Computed values

Formula & Space group & System & Method & Result \\
\hline
Y$_2$Ge & Ima2 & - & DFT (r2SCAN) & V/N 26.1 Å³ per atom \\
Mn$_3$MoSm$_2$Ge$_4$ & Pm & (10-1) surface & DFT (r2SCAN) & specific surface energy 1.12 J/m^2 \\
Sn$_2$Sc$_2$O$_5$ & P2$_1$/c & - & r2SCAN+rVV10 & V/N 15.4 Å³ per atom \\
MnFeRu4Sn2 & P4/mmm & - & DFT (r2SCAN) & shear modulus of elasticity 106 GPa; E 273 GPa \\
vanadium monoxide & Pmmn & start: r²SCAN & DFT (r2SCAN) & r²SCAN bandgap before the G₀W₀ correction 1.55 eV \\
Ba2SrSc2O6 & I4/mmm & - & DFT (r2SCAN) & net spin moment 0.00 Bohr magnetons per atom \\
MnZrNbN2 & P4/nmm & - & DFT (r2SCAN) & shear modulus of elasticity 116 GPa; E 295 GPa \\
Ag$_2$SiO$_5$ & I4$_1$/a & - & DFT (r2SCAN) & computed electronic band gap 0.00 eV \\